Computed values

We ran GGA-PBEsol on Zr4RuAlN2 (P-6m2) and found that its bulk modulus B0 is 175 GPa.